| Crystal | Space group | Theory | Volume-specific absorption cross-section σ_abs/V of a small sphere in H₂O (400–700 nm) [μm²/μm³] | Volume-specific absorption cross-section σ_abs/V of a small sphere in H₂O (700–1350 nm) [μm²/μm³] |
|---|---|---|---|---|
| Ca3Ga2 | C2/c | r2SCAN | 30 | 5.5 |